Calculated properties

PBEsol predicts that orthorhombic KNaCa2Cl2Br4 (No. 38) has a lowest zone-center optical phonon frequency (negative if imaginary) of 33.60 cm-1, a one-third of the trace of the high-frequency dielectric tensor of 3.100 and a static refractive index n(0) averaged over directions of 1.761.
HSE12 predicts that Na2YBiO4 (P2/m) has a lowest zone-center optical phonon frequency (negative if imaginary) of -57.71 cm-1.
PBEsol gives tetragonal SrGaAlTe4 (No. 125) a lowest zone-center optical phonon frequency (negative if imaginary) of 39.87 cm-1.
PET-OMat-S (machine-learned potential) predicts that tetragonal ZnMg2 (No. 140) has a lowest zone-center optical phonon frequency (negative if imaginary) of 101.0 cm-1.
HSE06 gives rhombohedral Y2In2GaN5 (No. 166) a lowest zone-center optical phonon frequency (negative if imaginary) of 57.60 cm-1.
MACE-MPA-0 (machine-learned potential) predicts that hexagonal ScIr2Al3 (No. 191) has a lowest zone-center optical phonon frequency (negative if imaginary) of -98.95 cm-1.
HSE06 predicts that delafossite LaCuO2 (R-3m) has a lowest zone-center optical phonon frequency (negative if imaginary) of 115.9 cm-1.
LDA gives hexagonal SrTe (No. 194) (external pressure of 6 GPa) a lowest zone-center optical phonon frequency (negative if imaginary) of 101.2 cm-1.
HSE06 predicts that FeRh2In (P4/mmm) (-4.5% uniaxial strain along [100]) has a lowest zone-center optical phonon frequency (negative if imaginary) of 133.8 cm-1.
r2SCAN predicts that rhombohedral HgGaAsS (No. 160) has a lowest zone-center optical phonon frequency (negative if imaginary) of 32.39 cm-1, a mean κ_lat (T = 300 K) of 3.297 W/m·K, a κph(300 K) perpendicular to the c axis of 3.849 W/m·K and a κl,avg (300 K, no isotope scattering) of 3.324 W/m·K.
r2SCAN gives monoclinic ordered Cd0.2Zn0.8O (No. 12) a lowest zone-center optical phonon frequency (negative if imaginary) of 95.67 cm-1.
r2SCAN predicts that tetragonal LaAuSb2 (No. 129) has a lowest zone-center optical phonon frequency (negative if imaginary) of 28.26 cm-1.